Q: What does DFT-PBEsol give for Ta2V4RhNi (Pm)?
A: The ΔEf is -0.2 eV per atom.

Task: estimate the SevenNet-l3i5 (machine-learned potential) result for Ag8Cu (P-31m).
Answer: V/N 17 A^3/atom

Task: estimate the MS-B86bl result for Y2NiPdSi (Cm).
Answer: density of states N(E) averaged over approximately EF ± 0.4 eV 0.645 states/eV per atom

Q: What does DFT-PBEsol give for Ca4Mg3 (R-3)?
A: The bulk elastic modulus is 24 GPa.

Q: What does optB88-vdW give for Ca2Ir3Rh (R-3m)?
A: The density of states N(E) averaged over approximately EF ± 0.4 eV is 0.965 states/eV per atom.

Task: estimate the rev-vdW-DF2 result for an As-for-Se substitution (AsSe) in Hf2TiS4Se2 (P-3m1) (1 of 8 replaced) (remark: doubtful).
Answer: ΔE_sub 1.9 eV

Q: What does DFT-PBEsol give for Cd substituting for Tl (8-fold site) in Pd3Tl2S2 (R-3m) (1 in 8)?
A: The density of states N(E) averaged over approximately EF ± 0.4 eV is 0.476 states/eV per atom.

Task: estimate the DFT (LDA) result for a Cl-for-Te substitution (ClTe) in Sn3AsTe2 (P-1) (1 of 12 replaced) (remark: doubtful: it includes the strain energy of another functional's geometry).
Answer: ΔE_sub -1.1 eV

Q: What does DFT-PBEsol give for Ca3Ag2Ge4(010) (C2/m) (6.5 Å thick layer)?
A: The work function φ is 3.8 eV.

Q: What does DD-RSH-CAM give for NaLiTe (P-62m)?
A: The calculated maximum gap around the Fermi energy is 3.565 eV and the calculated gap between the highest occupied and lowest unoccupied levels is 3.565 eV.

Q: What does DFT-r2SCAN give for Hf6GaSb2(10-10) (P-62m) (19.4 Å thick layer)?
A: The calculated E_gap is 0.0 eV.

Q: What does LAK give for SrSO2 (Aea2)?
A: The hole conductivity effective mass (directional harmonic mean) is 1.694 m0.

Task: estimate the DFT-HSE06 result for Sn4As3S (Cmmm).
Answer: calculated E_gap 0.0 eV

Task: estimate the DFT (LDA) result for a freestanding sheet of CdSbI (P2_1/m) (2-layer).
Answer: electron affinity 5.3 eV

Task: estimate the DFT-PBEsol result for Fe4Co3Pd (I4/mmm).
Answer: a-axis lattice constant 3.835 Å and lattice constant c 12.60 Å

Q: What does DFT-PBEsol give for Zn2TeSe (Pmc2_1) (remark: doubtful)?
A: The ⟨ε∞⟩ is 8.162 and the n∞ (orientational average) is 2.857.

Task: estimate the DFT-PBEsol result for a neutral Al antisite on the Pt site (AlPt) in Ti2PtAl3 (P6_3/mmc) (periodic cell with 36 atoms) (remark: doubtful).
Answer: total magnetic moment per cell 3.726 μB

Task: estimate the DFT-r2SCAN result for Au3Sn2(010) (Fdd2) (10.4 Å thick layer).
Answer: work function φ 4.4 eV

Q: What does DFT-PBEsol give for Mg2SnGe2O8 (C2/m) (remark: doubtful: the cell and its end members may not have kept one structure)?
A: The ΔH_mix relative to Mg2Ge3O8 (C2/m) and Mg2Sn3O8 (C2/m) is 18.95 meV atom⁻¹.

Q: What does DFT-PBEsol give for the (110) surface of K2Pd2CoS4 (Fmmm) (5.3 Å film)?
A: The work function φ is 3.2 eV.

Q: What does HSE12 give for V2CdBr6 (C2/m) (remark: not the ground state)?
A: The net magnetization is 0.7 Bohr magnetons per atom.

Q: What does DFT-HSE06 give for Au6Cu5(001) (Immm) (11.8 Å thick layer)?
A: The work function φ is 4.8 eV.

Q: What does N12 give for a neutral Pt antisite on the Fe site (PtFe) in TiMnFePt (F-43m) (32-atom supercell, referenced to the pure elements) (remark: doubtful: it includes the strain energy of another functional's geometry)?
A: The defect formation enthalpy ΔHf is -0.4 eV.

Task: estimate the DFT (LDA) result for a Sn-for-Al substitution (SnAl) in BeAl2SiN4 (I-42m) (1 of 16 replaced) (remark: doubtful: it includes the strain energy of another functional's geometry).
Answer: ΔE_sub 5.7 eV

Q: What does DFT-PBEsol give for a (001) film of TiCoGa2 (about 9 Å thick (on the ordered crystal's own axes), with Si for the outermost Ga)?
A: The density of states N(E) averaged over approximately EF ± 0.2 eV is 0.761 states/eV per atom.

Q: What does DFT (LDA) give for the (110) surface of TiVMoCo (P4mm) (6.4 Å film)?
A: The density of states N(E) averaged over approximately EF ± 0.2 eV is 1.365 states/eV per atom.

Task: estimate the DFT-PBEsol result for a Ga-for-Mg substitution (GaMg) (site 2 of 2) in β-MgMoO4 (C2/m) (25% Ga substitution) (remark: doubtful: differences from other cells or methods may come from unequal k-meshes, smearings or other settings).
Answer: largest local spin magnetic moment μ_spin 0.141 μB

Q: What does DFT-r2SCAN give for Co substituting for Fe in HfFe6Ge4Si2 (P6/mmm) (1 in 18) (remark: doubtful: this method may have relaxed the cell to another structure than the given one)?
A: The ΔE_sub is -0.1 eV.

Q: What does r2SCAN+D3(BJ)-ATM give for RbAlO2(110) (I-42d) (15.8 Å thick layer)?
A: The ionization potential is 4.9 eV.

Task: estimate the DFT (LDA) result for YNiAlGa (Cmc2_1).
Answer: density of states N(E) averaged over approximately EF ± 0.4 eV 0.450 states/eV per atom

Q: What does DFT-r2SCAN give for a Ru-for-Ir substitution (RuIr) in CoSb2-type IrN2 (1 of 12 replaced)?
A: The a-axis lattice constant is 4.842 Å, the lattice constant b is 4.897 Å, the lattice constant c is 4.880 Å, the ⟨dNN⟩ (dopant site, 6-fold coordination) is 2.069 Å and the volumetric strain based on volume per atom is -0.094 %.

Q: What does DFT-PBEsol give for a (100)-cut slab of Y2HfGa2 (thickness ≈ 14 Å, indices referred to the ordered cell)?
A: The density of states N(E) averaged over approximately EF ± 0.2 eV is 1.104 states/eV per atom.